First-principles data

We ran optB88-vdW//rev-vdW-DF2 on the reaction Ta((CH3)3CNH2)N* → TaN* + (CH3)3CNH2* on N-terminated ε-TaN(10-11) (remark: the same calculation in rev-vdW-DF2 missed its lab check) and found that its activation energy from the adsorbed reactant is 1.70 eV.
We ran optB88-vdW//rev-vdW-DF2 on I atom transfer from adsorbed NiI2 to the Si-terminated NiSi2(111) surface, leaving NiI* (remark: the same calculation in rev-vdW-DF2 missed its lab check) and found that its activation energy from the adsorbed reactant is 0.22 eV.
When CH3OH* → CH3* + OH* on Mo(111) is calculated with RPBE//rev-vdW-DF2, the activation energy from the adsorbed reactant is 1.27 eV and the apparent activation energy relative to the gas-phase reactant is 0.88 eV.
When the reaction (Cp)* → CHCHCHCHCH* on Si-terminated MnP-type RhSi(011) (axes b < a < c) is calculated with r2SCAN+rVV10//rev-vdW-DF2 (remark: the same calculation in rev-vdW-DF2 missed its lab check), the activation energy from the adsorbed reactant is 1.90 eV.
We ran rev-vdW-DF2 on the reaction Hhfac* → hfac* + H* on Rh(211) (Hhfac: hexafluoroacetylacetone (enol), hfac: hexafluoroacetylacetonate) (remark: this method missed its lab check) and found that its activation energy from the adsorbed reactant is 0.89 eV and its apparent activation energy relative to the gas-phase reactant is -1.28 eV.
When the reaction cyclo[CH2CH2CH2CH2CH2]* → cyclo[CH2CH2CH2CH2CH]* + H* on Si-terminated C49-TiSi2(021) (axes a < c < b) is calculated with rev-vdW-DF2 (remark: this method missed its lab check), the activation energy from the adsorbed reactant is 1.33 eV and the apparent activation energy relative to the gas-phase reactant is 0.95 eV.
When the reaction IrCp(CO)2* → Ir(CO)2* + (Cp)* on Ir(111) is calculated with r2SCAN+rVV10//rev-vdW-DF2 (remark: the same calculation in rev-vdW-DF2 missed its lab check), the activation energy from the adsorbed reactant is 0.41 eV and the apparent activation energy relative to the gas-phase reactant is -3.68 eV.
We ran optB88-vdW//rev-vdW-DF2 on the reaction CoCp(CO)* → Co(Cp)* + CO* on Al/Co-terminated CoAl(110) (remark: the same calculation in rev-vdW-DF2 missed its lab check) and found that its activation energy from the adsorbed reactant is 0.17 eV.